Calculated properties

single Nb atom on freestanding 1T-HfSe2 monolayer with one Se vacancy in the top Se layer by HSE06+rVV10 on r²SCAN+rVV10 geometries (remark: the same calculation in r2SCAN+rVV10 missed its lab check; may not be converged) -> energy relative to the free atom (at the transition state for passing through) -2.38 eV
single W adatom on suspended graphene containing a H-passivated divacancy, one H on each of its 4 edge atoms by r²SCAN+rVV10 (remark: this method missed its lab check) -> energy relative to the free atom (at the transition state for passing through) 0.15 eV, energy relative to bulk W (at the transition state for passing through) 8.51 eV, energy relative to an adatom on the pristine sheet (at the transition state for passing through) 0.74 eV